Calculated properties

ErRh2Si2 (space group I4/mmm), (001) surface, ending in half a plane of Er over Si
functional: DFT (r2SCAN)
outer atoms move out from slab middle (Er): -0.41 Å

2H-SiC, (11-20)-oriented surface, top layer SiC, then SiC
functional: DFT (r2SCAN)
outer atoms move out from slab middle (Si): -0.21 Å
outer atoms move out from slab middle (C): -0.04 Å

MnMgSe2 (space group P-4m2), (001)-oriented surface, top layer half a layer of Mn, then Se
functional: r2SCAN+rVV10
outer atoms move out from slab middle (Mn): -1.16 Å

Mn3Ba4O10 (space group Cmce), (001)-oriented surface, top layer half a layer of O, then BaMnO2, Ba, 2 O, Mn, 2 O, Ba, BaMnO2, 2 O and Mn
functional: r2SCAN+U
outer atoms move out from slab middle (O): -0.28 Å

Pd3Se (space group Cmcm), (110)-oriented surface, top layer Pd, then Se
functional: DFT (r2SCAN)
outer atoms move out from slab middle (Pd): -0.26 Å

Sr6Ge5N2 (space group Pmmn), (001)-oriented surface, top layer 2 Sr, then Ge
functional: DFT (r2SCAN)
outer atoms move out from slab middle (Sr): -0.26 Å

monazite LaPO4, (010)-oriented surface, top layer O, then O and LaPO
functional: DFT (r2SCAN)
outer atoms move out from slab middle (O): -0.10 Å

melilite-type MgBa2Ge2O7, (100)-oriented surface, top layer O, then Ba
functional: DFT (r2SCAN)
outer atoms move out from slab middle (O): -0.10 Å

L12 ZnPt3, (110)-oriented surface, top layer half a layer of PtZn, then 2 Pt
functional: DFT (r2SCAN)
outer atoms move out from slab middle (Pt): -0.21 Å
outer atoms move out from slab middle (Zn): -0.20 Å

CdI2-type MgI2 (space group P-3m1), (10-10)-oriented surface, top layer I, then Mg
functional: r2SCAN+rVV10
outer atoms move out from slab middle (I): 0.22 Å

InGeTe (space group R-3m), (0001)-oriented surface, top layer Te, then In
functional: r2SCAN+rVV10
outer atoms move out from slab middle (Te): -0.01 Å

Sc2Cu2O5 (space group Pna2_1), (100)-oriented surface, top layer O, then Cu, Sc and O
functional: DFT (r2SCAN)
outer atoms move out from slab middle (O): -0.09 Å